{"compound": "ZnInGaO4", "space_group": "R3m", "system": "Sb on Ga's site, ordered model, charge +2", "method": "DFT (PBEsol)", "remark": "its small supercell probably lowers the symmetry", "onsite force constant Φii of the antimony atom along any direction [eV/Å²]": 38.0}
{"compound": "antipolar orthorhombic (Pbca) HfO2 with Fe on 12.5% of the cation sites and compensating vacancies on 3.12% of the O sites", "system": "stress-free, one quasi-random Hf28Fe4O62 cell", "method": "r²SCAN+rVV10", "remark": "an electronic state is unsure", "volume per cation site [Å³]": 32.55, "total spin magnetic moment per cell, from a ferromagnetic starting configuration [μB]": 20}
{"compound": "180° domain wall on the (314̄0) plane in wurtzite BeO", "system": "an IDB* with a kink every 3½ cells, whose step moves those kinks", "method": "r²SCAN+rVV10", "remark": "this method missed its lab check", "expansion perpendicular to the domain wall [pm]": 2}
{"compound": "GaP", "space_group": "F-43m", "system": "twin lamella three spacings thick on (111), both faces together, repeated every 57 Å", "method": "TASK on r²SCAN geometries", "remark": "not checked against measurements", "theoretical bandgap narrowing [eV]": 0.020, "ΔEv relative to the perfect crystal [eV]": 0.015, "conduction band offset relative to the perfect crystal (positive upward) [eV]": -0.005}
{"compound": "OH-terminated amorphous Al₂O₃ (7.2 OH nm⁻²)", "system": "reaction O-[C3H7Cl2Si]* + MoO2Cl2 → O-MoOCl2(O[C3H7Cl2Si])* at a full inhibitor layer of trichloro(propyl)silane (bound by Si(nPr)Cl3 + H* → SiC3H7Cl2* + HCl; 2.7 per nm²), less one molecule per cell,, 1.11 nm² cell, gas at 10 Pa", "method": "transition-state theory on optB88-vdW//r²SCAN+rVV10", "remark": "not checked against measurements; from a constrained structure, not a true saddle; one patch of a glass that a learned potential made; the product can fall back, so it assumes a further step that takes 1 s; the slab has a lower form; with estimated vibrations", "log₁₀ of the net reaction rate per surface site (s⁻¹) at 250 °C, side reactions ignored": -4.9, "log₁₀ of the net reaction rate per surface site (s⁻¹) at 400 °C, side reactions ignored": -7.1, "log₁₀ of the net reaction rate per surface site (s⁻¹) at 550 °C, side reactions ignored": -8.4}
{"compound": "the gas-phase ion-pair formation e⁻ + Ta(CF3)Cl4 → TaCl4⁺ + CF3⁻ + e⁻", "method": "r²SCAN-D4//ωB97X-D3(BJ)", "remark": "not checked against measurements", "thermochemical reaction threshold ΔE(0 K) [eV]": 7.63}
{"compound": "bare RuAl(110)", "system": "surface Ru atom (bonded to 6 Al and 4 Ru, and to C and Al of the adsorbate; 0.2 Å above the adsorbate-free surface's top heavy atom) beside reacted AlMe2Cl (split into C2H6Al (on Ru) and Cl (on Al and Ru)), coverage 1.00 per nm²", "method": "PBEsol ΔSCF on r²SCAN+rVV10 geometries", "remark": "its lab check passed, but had no case like this; its calibration, in a metal, may not carry over; other products may be lower", "Fermi-referenced Ru 3d5/2 XPS binding energy calibrated to a single measured peak [eV]": 278.89}
{"compound": "CO₂/CoSi₂(111) (Si-terminated)", "method": "detailed balance with unit sticking on r²SCAN+rVV10//rev-vdW-DF2", "remark": "the same calculation in rev-vdW-DF2 missed its lab check on binding energies", "base-10 logarithm of the desorption rate constant in s⁻¹ at 200 °C": 7.4, "base-10 logarithm of the desorption rate constant in s⁻¹ at 300 °C": 9.0, "base-10 logarithm of the desorption rate constant in s⁻¹ at 400 °C": 10.1}
{"compound": "w-aluminium nitride", "system": "Sn_Al, net spin 1 μB at charge 0 and 0 μB at charge -1", "method": "hybrid DFT (HSE06)", "remark": "one charge is never the lowest (negative U)", "(0/-1) acceptor level above the valence band [eV]": 4.33, "(0/-1) acceptor level below the conduction band [eV]": 1.26}
{"compound": "one W atom on free-standing monolayer 1H-MoS2 with O in place of one S of the upper face", "system": "where it lands from above, in a periodic sheet of 81 atoms", "method": "HSE06+rVV10 on r²SCAN+rVV10 geometries", "highest occupied eigenvalue aligned to the electrostatic vacuum potential on the atom's side [eV]": -5.26, "lowest unoccupied level relative to vacuum on the atom side [eV]": -4.24}
{"compound": "bare TiN(100)", "system": "surface Ti atom (bonded to 5 N, and to O of the adsorbate; 0.1 Å below the adsorbate-free surface's top heavy atom; one of 2 alike) beside intact adsorbed acetylacetone (enol), coverage 0.86 per nm²", "method": "r²SCAN ΔSCF on r²SCAN+rVV10 geometries", "remark": "its lab check passed, but had no case like this", "ΔBE(Ti 2p3/2) vs. the substrate peak [eV]": 0.31, "Ti 2p3/2 CLS in the initial-state approximation, relative to the substrate peak [eV]": 0.38, "Ti 2p3/2 final-state shift vs. the substrate line [eV]": -0.07}
{"compound": "Gd-substituted SrTiO₃ perovskite (2 Gd replacing Sr, 1 Sr vacancy, 4-f.u. cell)", "system": "lowest arrangement found, stress-free, space group Pm, pseudocubic axes a ≤ b ≤ c", "method": "DFT (PBEsol)", "remark": "not checked against measurements", "cell parameter a [angstrom]": 3.792, "unit cell parameter b [angstrom]": 3.833, "lattice parameter c [angstrom]": 3.850, "V/Z [Å³]": 55.95, "mean angle subtended at a shared anion by adjacent octahedral cations [degrees]": 154.4, "maximum angular distortion of the unit cell from 90° [degrees]": 1.1}
{"compound": "isobutene adsorbed on bare Cu(111)", "system": "coverage 1.14 per nm², intact", "method": "r²SCAN+rVV10", "remark": "this method missed its lab check", "adsorption energy, negative when adsorption is favourable [eV]": -0.70}
{"compound": "gaseous MoF(OH)", "system": "name: fluoro(hydroxo)molybdenum", "method": "r²SCAN-D4//ωB97X-D3(BJ)", "triplet–quintet electronic energy gap, E(triplet) − E(quintet) [eV]": 0.77}
{"compound": "rhodium monosilicide (RhSi)", "space_group": "No. 62", "system": "free-standing 0.75 nm diameter [010] nanowire, 10 atoms per repeat, as Rh5Si5, 300 K, current along the wire", "method": "PBEsol on rescaled r²SCAN geometries", "remark": "not checked against measurements; functionals differ widely on its moments; its moments gain little, and may vanish with more k-points", "G_ball [G₀]": 3.76, "ballistic conductance normalised to cross-sectional area [×10¹⁵ S/m²]": 0.664, "conductance per unit cross section relative to bulk in the ballistic limit": 1.74, "relative conductivity σ/σ_bulk (constant-τ approximation, same τ for both)": 1.32}
{"compound": "amorphous oxide with a metal composition of In:Ga:Zn = 2:1:1", "system": "In atom (neighbours O at 2.08, 2.14, 2.19, 2.19, 2.22 and 2.38 Å; nearest metal Zn at 3.18 Å), defect-free, quenched sample 1", "method": "HSE06 ΔSCF on r²SCAN geometries", "remark": "not checked against measurements; a learned potential made the glass", "In 3d chemical shift in binding energy, referenced to the average of all In sites in the defect-free film [eV]": -0.27}
{"compound": "surface reaction between N(CH₃)₂* and N₂H₄* giving HN(CH₃)₂* and NH₂NH* on molybdenum (110)", "method": "rev-vdW-DF2", "remark": "not checked against measurements", "ΔE_rxn (species adsorbed separately) [eV]": -0.50}
{"compound": "Ni-site Al at a CsCl-type NiAl asymmetrical GB (Σ75, (3 4̄ 0)/(2 1̄1 10), 52.2°)", "system": "lowest arrangement found, 3.25 antisite atoms per nm²", "method": "r²SCAN + Landauer transport", "remark": "this method missed its lab check on pure metals' clean boundaries; may not be converged", "resistance-area product [fΩ m²]": 0.776, "average probability that an electron coming from the (3 4̄ 0) grain is reflected [%]": 44.2, "average probability that an electron coming from the (2 1̄1 10) grain is reflected [%]": 44.7, "Landauer conductance per unit area [×10¹⁵ S/m²]": 0.5724}
{"compound": "Sr + Hf system (two neutral atoms in free space)", "system": "lowest electronic state found, relative to the separate atoms", "method": "scalar-relativistic CCSD(T)", "remark": "not checked against measurements", "potential energy of interaction with the atoms 1 Å apart [eV]": 225.1}
{"compound": "amorphous SiO2", "system": "reaction Si-O + NH3 → Si-NH2 + H-O of one molecule with one Si-O bond, at one 1.61 Å bond picked as typical, with the attacked Si bonded to 4 O, and the leaving O to 2 Si at an angle of 158° to the bond", "method": "rev-vdW-DF2 on r²SCAN+rVV10 geometries", "remark": "barely checked against measurements; a learned potential made the glass; other bonds change too; probably about 0.2 eV too low, to judge by coupled cluster on molecules; includes the molecule's move from another atom, where it may react more easily", "activation energy Ea from the lowest-energy pre-reaction state at the bond [eV]": 2.21}
{"compound": "moly disilicide (MoSi₂)", "space_group": "No. 139", "system": "free-standing 0.77 nm diameter [001] nanowire, 27 atoms per repeat, as Mo9Si18", "method": "PBEsol on rescaled r²SCAN geometries", "remark": "this method missed its lab check on elements' work functions", "work function Φ [eV]": 4.46}
{"compound": "bare rutile TiO2(110)", "system": "ordered monolayer of the phosphonic acid C8H19O3P (R-PO(OH)2 → RPO3H* + H*, R = octyl, H* on a surface anion), 5.23 molecules per nm², 2 per cell", "method": "BEEF-vdW on rev-vdW-DF2 geometries", "remark": "not checked against measurements; sensitive to the slab's thickness; not every molecule is bonded to the surface; protons moved, so the layer isn't quite the equation's product", "ΔE_rxn per molecule (vs uncoated surface + gas, negative if favourable) [eV]": -1.70}
{"compound": "gaseous SiMe3(OPh)", "system": "name: trimethyl(phenoxy)silane", "method": "ωB97M-V without VV10//ωB97X-D3(BJ)", "remark": "not checked against measurements", "isotropic static electronic polarizability [Å³]": 20.0}
{"compound": "decomposition of adsorbed cyclo[C(CH₂CH₃)(SiCl₂)CHCHCHCH] to surface-bound ethylcyclopentadienyl and SiCl₂ on the silicon-terminated (011) face of IrSi (lattice constants b < a < c)", "method": "RPBE//rev-vdW-DF2", "remark": "not checked against measurements", "ΔE_rxn (species adsorbed separately) [eV]": -0.31}